[PBEsol on HSE06 geometries] AlN, Ni replacing Al, charge -1, spin 1, about Cs symmetry, nucleus: Al with 4 N at 1.83 to 1.91 Å, 3.13 Å from the atom with the most spin, mean of 2 alike: ²⁷Al C_Q = -4.82 MHz, local spin population from Voronoi analysis = 0.000 electrons